Calculated properties

Nb2CuSi2 (space group Immm) | r²SCAN | formation energy per atom -0.55 eV atom⁻¹
R-3m PdCoO2 (01-15) grown on Fm-3m CaS (100) | r2SCAN+rVV10 | shortest film–substrate distance 2.38 Å | dipole-induced potential shift at the interface 0.679 eV
La3Pt gate electrode on amorphous ZrO2 | r²SCAN (remark: a learned potential made the glass; this method failed a lab check: effective work function on HfO₂) | effective workfunction Φ_eff 3.54 eV
P63/mmc Mg (0001) grown on Pm-3m SrHg (111) | r2SCAN+rVV10 | W_sep 1.24 J/m2 | shortest film–substrate distance 2.78 Å | CPD 0.799 eV
Fm-3m KF(100) on I-42d AgInSe2(101) | r2SCAN+rVV10 with HSE06 band edges | E_v(KF) - E_v(AgInSe2) -2.96 eV | E_c(KF) - E_c(AgInSe2) 4.56 eV
Hf (0001) deposited on La2O3 (0001) (A-type sesquioxide type) | r2SCAN+rVV10 | film–substrate separation 1.23 Å
Ti3InB4 (space group P-6m2) | r²SCAN (remark: the crystal is unstable) | energy liberated by reaction with solid Al 0.51 eV per Al atom
F-43m ZnTe(111)B on P-3m1 Ge2Sb2Te5(0001) | r2SCAN+rVV10 with HSE06 band edges | E_v(ZnTe) - E_v(Ge2Sb2Te5) 0.320 eV | E_c(ZnTe) - E_c(Ge2Sb2Te5) 2.02 eV
P-6m2 ZrTe (10-10) grown on Fm-3m NaCl (100), fit 2 | r2SCAN+rVV10 | shortest film–substrate distance 3.22 Å | dipole-induced potential shift at the interface 0.268 eV
InGaAl2N4 (space group Pmn21), partner: Ag(001), face: (1 0 0) | r²SCAN | r2SCAN work of adhesion to Ag(001) 0.96 J/m2 | r2SCAN wetting ratio with Ag(001) 0.48
P6/mmm MgB2 (10-11)/P63mc MgTe (10-10) interface | r2SCAN+rVV10 with HSE06 band edges (remark: this method failed a lab check: a barrier's change between two metals on one substrate) | n-type barrier height 1.36 eV | p-type barrier height 1.76 eV
Ge2SiAs4 (space group I-4) | r²SCAN | in-plane strain for the best match to the Si(001) substrate without symmetry breaking 0.6 % | MCIA on the silicon (001) substrate for mismatch up to 2% 30 Å² | epitaxial strain on Si(001) (best simple symmetry-preserving lattice match) 0.6 % | lattice mismatch strain with Si(001) at the best simple match 0.6 %
Fm-3m SrF2 (110)/C2/m MgV2O6 (001) heterojunction | r2SCAN+rVV10 with HSE06 band edges | E_v(SrF2) - E_v(MgV2O6) -2.21 eV | E_c(SrF2) - E_c(MgV2O6) 2.88 eV
Fm-3m Ag (110) grown on Pbcn CaB2O4 (001) | r2SCAN+rVV10 (remark: this method failed a lab check: work of separation) | W_sep 0.481 J/m2
HoZrPt (space group P-62m) | r²SCAN | density ρ 11.08 g/cc | energy relative to competing phases 59 meV atom⁻¹ | density of states at the Fermi level 0.48 per eV per atom
P63/mmc Ta2AlC (0001) grown on Fm-3m Li3Sb (111) | r2SCAN+rVV10 | shortest film–substrate distance 2.71 Å | dipole-induced potential shift at the interface 2.99 eV